Calculated properties

According to r2SCAN ΔSCF on r2SCAN+rVV10 geometries, a Cl atom (in Cl3Ge; bonded to Ge; one of 3 alike) of reacted GeCl4 (split into Cl3Ge (on O) and Cl (on Hf)) on non-crystalline HfO₂ carrying 6.7 OH per nm² of surface (coverage 0.84 × 10¹⁴ cm⁻²) (remark: not checked against measurements; one small patch, and a learned potential made the glass; other products may be lower) has a Cl 2p3/2 BE shift (reference: Cl attached to Ge in GeCl₄ vapor) of -1.85 eV, an initial-state term of ΔE_B(Cl 2p3/2) relative to Cl attached to Ge in GeCl₄ gas of -0.98 eV and a final-state relaxation contribution to the Cl 2p3/2 chemical shift from chlorine bonded to germanium in the free GeCl₄ molecule of -0.87 eV.